{"compound": "YAuOSe", "space_group": "Cmme", "system": "N substituting for O, 1 in 8", "method": "SevenNet-l3i5 (machine-learned potential)", "ΔE_sub [eV]": 4.25}
{"compound": "ordered Mg0.25Hg0.25Zn0.5Te0.5Se0.5", "space_group": "P1, triclinic", "method": "PET-MAD-S 1.6+D3(BJ) (machine-learned potential)", "average volume per atom [A^3/atom]": 27.6}
{"compound": "V8N", "space_group": "P42/mnm, tetragonal", "method": "r2SCAN+D3(BJ)", "average volume per atom [A^3/atom]": 12.2}
{"compound": "Ga6NiLa2", "space_group": "Fm-3m, cubic", "method": "SevenNet-0 (machine-learned potential)", "G_H [GPa]": 23.62, "E_Hill [GPa]": 64.71, "elastic stiffness constant C11 [GPa]": 122.8, "elastic stiffness constant C12 [GPa]": 63.04, "elastic stiffness constant C44 [GPa]": 20.17, "Poisson's ratio ν_H in the Hill approximation": 0.370}
{"compound": "Al6Rh6Si2Ge", "space_group": "R-3, rhombohedral", "method": "HISS", "average volume per atom [A^3/atom]": 14.7}
{"compound": "ordered W0.25Mo0.75Se1.5Te0.5", "space_group": "Imm2, orthorhombic", "system": "O_i^{0}, 24-atom simulation cell", "method": "r2SCAN+rVV10", "calculated widest DOS gap near the Fermi level E_F [eV]": 0.844, "calculated energy of the lowest unoccupied state relative to the highest occupied state [eV]": 0.844}
{"compound": "Co9WTi2", "space_group": "R3m, rhombohedral", "system": "Ti_Co^{0} (site 2 of 3), 36-site supercell, all Δμ = 0 relative to the elemental phases", "method": "PET-OMat-S (machine-learned potential)", "E_form [eV]": 0.14}
{"compound": "In6Cu3Co(11-20) surface", "space_group": "P3m1, trigonal", "system": "6.7-Å-thick slab", "method": "r2SCAN+rVV10", "remark": "doubtful: it includes the strain energy of another functional's geometry", "surface energy σ [J/m^2]": 1.02}
{"compound": "Pd3S2", "space_group": "R32, rhombohedral", "method": "HSE06", "density of states within about 0.2 eV of the Fermi energy [states/eV per atom]": 0.311}
{"compound": "Al4Cr3MnB4", "space_group": "Cm, monoclinic", "method": "PET-OMat-S (machine-learned potential)", "average volume per atom [A^3/atom]": 11.5}
{"compound": "Cu2NiSr(11-20) surface", "space_group": "R3m, rhombohedral", "system": "10.3-Å-thick slab", "method": "HSE06", "remark": "doubtful: it includes the strain energy of another functional's geometry", "surface energy σ [J/m^2]": 0.95}
{"compound": "Cu2CaS2(11-20) surface", "space_group": "P-3m1, trigonal", "system": "3.8-Å-thick slab", "method": "PBEsol", "EA [eV]": 2.60}
{"compound": "MgLaPdSi2", "space_group": "I-4m2", "system": "neutral Mg-on-Pd antisite, 25-atom cell", "method": "r²SCAN", "density of states within about 0.4 eV of the Fermi energy [states/eV per atom]": 0.258}
{"compound": "IrLaSr", "space_group": "P3m1, trigonal", "system": "Ce_La, substitution level 1/9", "method": "r²SCAN", "ΔE_sub [eV]": 0.20}
{"compound": "ordered NaNbSe1.5S0.5(11-20) surface", "space_group": "P3m1, trigonal", "system": "8.7-Å-thick slab", "method": "r²SCAN", "EA [eV]": 4.02}
{"compound": "palmierite-type barium orthovanadate", "system": "Cr_V, substitution level 1/4", "method": "PBEsol+U", "net spin magnetic moment per cell [μ_B]": 1, "largest local magnetic moment (spin contribution) [μ_B]": 1.126}